With r2SCAN + Kubo-Greenwood on PBEsol geometries, we obtain for randomly placed Nb atoms on Ta sites in Ta [Im-3m, #229] (25.0 per 100 lattice sites, atoms at rest, averaged over directions) (remark: spin-orbit coupling, which is left out, would probably raise it) a residual resistivity ρ0 of 2.9 μΩ·cm and a ρ_res/c (c = defect concentration) of 0.12 μΩ cm per % of sites.
Calculations on the amorphous phase of Ti72B18N10 (melt-quenched, atoms at rest) with LDA + Kubo-Greenwood on PBEsol geometries (remark: the same calculation in r2SCAN missed its lab check on glasses; a learned potential made the glass) yield a residual resistivity of 172 μΩ·cm.
With r2SCAN + Kubo-Greenwood on PBEsol geometries, we obtain for randomly placed S atoms on Si sites in Si2Ti [Fddd, #70] (11.9 per 100 lattice sites, or 18% of the Si sites, atoms at rest, averaged over directions) a residual resistivity ρ0 of 93.3 μΩ·cm and a ρ_res/c (c = defect concentration) of 7.8 μΩ cm per % of sites.
Calculations on the amorphous phase of Ti72Al18O10 (melt-quenched, atoms at rest) with PBEsol + Kubo-Greenwood (remark: the same calculation in r2SCAN missed its lab check on glasses; a learned potential made the glass) yield a residual resistivity of 190 μΩ·cm.
With PBEsol + Kubo-Greenwood, we obtain for randomly placed F atoms on N sites in ZrN [Fm-3m] (2.9 per 100 lattice sites, or 6% of the N sites, atoms at rest, averaged over directions) a residual resistivity ρ0 of 25.2 μΩ·cm and a ρ_res/c (c = defect concentration) of 8.7 μΩ cm per % of sites.
With r2SCAN + Kubo-Greenwood on PBEsol geometries, we obtain for randomly placed Ga atoms on Ir sites in Ir [Fm-3m] (12.0 per 100 lattice sites, atoms at rest, averaged over directions) a residual resistivity ρ0 of 52.6 μΩ·cm and a ρ_res/c (c = defect concentration) of 4.4 μΩ cm per % of sites.
With r2SCAN + Kubo-Greenwood on PBEsol geometries, we obtain for randomly placed Pt atoms on W sites in W [Im-3m, #229] (12.0 per 100 lattice sites, atoms at rest, averaged over directions) a residual resistivity ρ0 of 70.3 μΩ·cm and a ρ_res/c (c = defect concentration) of 5.9 μΩ cm per % of sites.
With r2SCAN + Kubo-Greenwood on PBEsol geometries, we obtain for randomly placed Hf atoms on Al sites in NiAl [Pm-3m] (11.8 per 100 lattice sites, or 24% of the Al sites, atoms at rest, averaged over directions) (remark: not fully relaxed) a residual resistivity ρ0 of 74.4 μΩ·cm and a ρ_res/c (c = defect concentration) of 6.3 μΩ cm per % of sites.
With PBEsol + Kubo-Greenwood, we obtain for randomly placed Al atoms on Si sites in NiSi [Pnma, #62] (12.0 per 100 lattice sites, or 24% of the Si sites, atoms at rest, averaged over directions) (remark: over 15% unsure, as the sampled cells differ; the extrapolation to zero broadening is over 20% unsure; a cell changed shape, which a film might not allow) a residual resistivity ρ0 of 20.4 μΩ·cm and a ρ_res/c (c = defect concentration) of 1.7 μΩ cm per % of sites.
Calculations on randomly placed interstitial O atoms in Al3Ni2 [P-3m1, #164] (6.0 per 100 lattice sites, begun near sites of Ni, with those atoms pushed between the sites instead, atoms at rest, averaged over directions) with LDA + Kubo-Greenwood on PBEsol geometries (remark: not checked against measurements; not fully relaxed) yield a residual resistivity ρ0 of 104 μΩ·cm and a ρ_res/c (c = defect concentration) of 17 μΩ cm per % of sites.
Calculations on randomly placed Rh atoms on Al sites in Al [Fm-3m] (12.0 per 100 lattice sites, atoms at rest, averaged over directions) with PBEsol + Kubo-Greenwood yield a residual resistivity ρ0 of 45.3 μΩ·cm and a ρ_res/c (c = defect concentration) of 3.8 μΩ cm per % of sites.
With r2SCAN + Kubo-Greenwood on PBEsol geometries, we obtain for the amorphous phase of Ni45Al30O25 (melt-quenched, begun with parallel moments, atoms at rest, two spin channels in parallel) (remark: the same calculation in PBEsol missed its lab check on glasses; spin mixing could raise it; its elements have begun to separate, so it may depend on the cell's size; this functional tends to overestimate metals' moments; a learned potential made the glass) a residual resistivity of 231 μΩ·cm.
With r2SCAN + Kubo-Greenwood on PBEsol geometries, we obtain for randomly placed Zn atoms on Ru sites in Ru [P63/mmc, #194] (3.1 per 100 lattice sites, atoms at rest, averaged over directions) a residual resistivity ρ0 of 17.3 μΩ·cm and a ρ_res/c (c = defect concentration) of 5.5 μΩ cm per % of sites.
Calculations on randomly placed Pd atoms on Mo sites in Mo [Im-3m, #229] (3.0 per 100 lattice sites, atoms at rest, averaged over directions) with LDA + Kubo-Greenwood on PBEsol geometries yield a residual resistivity ρ0 of 20.8 μΩ·cm and a ρ_res/c (c = defect concentration) of 6.9 μΩ cm per % of sites.
Calculations on randomly placed interstitial F atoms in Al3Sc [Pm-3m, #221] (2.9 per 100 lattice sites, atoms at rest, averaged over directions) with r2SCAN + Kubo-Greenwood on PBEsol geometries (remark: not checked against measurements; the interstitials may not be on their most stable site) yield a residual resistivity ρ0 of 36.7 μΩ·cm and a ρ_res/c (c = defect concentration) of 13 μΩ cm per % of sites.
Calculations on randomly placed F atoms on Si sites in NiSi2 [Fm-3m, #225] (12.1 per 100 lattice sites, or 18% of the Si sites, atoms at rest, averaged over directions) with LDA + Kubo-Greenwood on PBEsol geometries (remark: the lattice partly rebuilt itself on relaxing; not fully relaxed) yield a residual resistivity ρ0 of 188 μΩ·cm and a ρ_res/c (c = defect concentration) of 16 μΩ cm per % of sites.
Calculations on randomly placed Si vacancies in Co2Si [Pnma, #62] (6.2 per 100 lattice sites, or 19% of the Si sites, begun with parallel moments, atoms at rest, averaged over directions, two spin channels in parallel) with r2SCAN + Kubo-Greenwood on PBEsol geometries (remark: may be somewhat high, as the method gives the perfect crystal a resistivity too; spin mixing could raise it; unreliable and perhaps mostly an artifact, as the method gives even the perfect crystal a sizable resistivity; the host has few or slow carriers, so it may be off severalfold; any ferromagnetism of this host is weak, and may not be real; not fully relaxed; this functional tends to overestimate metals' moments) yield a residual resistivity ρ0 of 106 μΩ·cm and a ρ_res/c (c = defect concentration) of 17 μΩ cm per % of sites.
With LDA + Kubo-Greenwood on PBEsol geometries, we obtain for randomly placed Ge atoms on Rh sites in Rh [Fm-3m, #225] (12.0 per 100 lattice sites, atoms at rest, averaged over directions) a residual resistivity ρ0 of 43.4 μΩ·cm and a ρ_res/c (c = defect concentration) of 3.6 μΩ cm per % of sites.
Calculations on randomly placed Co atoms on Cu sites in Cu [Fm-3m, #225] (12.0 per 100 lattice sites, begun with parallel moments, atoms at rest, averaged over directions, two spin channels in parallel) with LDA + Kubo-Greenwood on PBEsol geometries (remark: spin mixing could raise it severalfold; functionals differ widely on it; from only two cells) yield a residual resistivity ρ0 of 13.2 μΩ·cm and a ρ_res/c (c = defect concentration) of 1.1 μΩ cm per % of sites.
Calculations on antisite disorder in TiSi [Pnma] (long-range order parameter 0.50, where 1 is ordered and 0 random, begun with parallel moments, atoms at rest, averaged over directions, two spin channels in parallel) with r2SCAN + Kubo-Greenwood on PBEsol geometries (remark: not checked against measurements; spin mixing could raise it; the lattice partly rebuilt itself on relaxing; a cell changed shape, which a film might not allow; this functional tends to overestimate metals' moments; relaxed without spin) yield a residual resistivity ρ0 of 194 μΩ·cm.
Calculations on randomly placed Si vacancies in SiV3 [Pm-3n, #223] (6.2 per 100 lattice sites, or 25% of the Si sites, begun with parallel moments, atoms at rest, averaged over directions, two spin channels in parallel) with LDA + Kubo-Greenwood on PBEsol geometries (remark: spin mixing could raise it; may be somewhat high, as the method gives the perfect crystal a resistivity too; many defects may have changed form on relaxing) yield a residual resistivity ρ0 of 96.5 μΩ·cm and a ρ_res/c (c = defect concentration) of 15 μΩ cm per % of sites.
With PBEsol + Kubo-Greenwood, we obtain for the amorphous phase of Ru50Ti50 (melt-quenched, atoms at rest) (remark: the same calculation in r2SCAN missed its lab check on glasses; a learned potential made the glass) a residual resistivity of 158 μΩ·cm.
Calculations on randomly placed Sn atoms on Si sites in CoSi2 [Fm-3m, #225] (5.8 per 100 lattice sites, or 9% of the Si sites, atoms at rest, averaged over directions) with PBEsol + Kubo-Greenwood (remark: the extrapolation to zero broadening is over 20% unsure) yield a residual resistivity ρ0 of 8.4 μΩ·cm and a ρ_res/c (c = defect concentration) of 1.4 μΩ cm per % of sites.
Calculations on randomly placed Ru atoms on Cu sites in CuAl2 [I4/mcm] (2.9 per 100 lattice sites, or 9% of the Cu sites, atoms at rest, averaged over directions) with r2SCAN + Kubo-Greenwood on PBEsol geometries yield a residual resistivity ρ0 of 19.8 μΩ·cm and a ρ_res/c (c = defect concentration) of 6.9 μΩ cm per % of sites.